DFT results

* 14H-SiC, -0.8% biaxial strain in the (0001) plane: PBE0@PBE calculated band gap 3.33 eV [measured: unstrained SiC (6H, P63mc): band gap = 3.03 eV (0 K, indirect)]